Computed values

r2SCAN+rVV10 run on bare RuAl(110), surface Ru atom (bonded to 6 Al and 4 Ru, and to C and O of the adsorbate; 0.1 Å above the adsorbate-free surface's top heavy atom; one of 3 alike) beside intact adsorbed W(CO)6, coverage 1.00 per nm² (remark: at best metastable, as a reacted form is lower) finished: length of the shortest ruthenium–aluminum bond = 2.56 Å, length of the longest ruthenium–aluminum bond = 2.63 Å, shortest Ru–Ru bond length = 2.93 Å, max. Ru-Ru bond distance = 3.03 Å, r(Ru_surf–C_ads) = 2.15 Å, r(Ru_surf–O_ads) = 2.19 Å